Calculated properties

compound & symmetry & functional & remark & highest optical phonon frequency at Γ [cm^-1] \\
\hline
TaNbRu2 & P2/m & DFT-PBEsol & without LO-TO splitting & 240 \\
TiCrO4 & Cmmm, no. 65 & SevenNet-0 (machine-learned potential) & without LO-TO splitting & 661 \\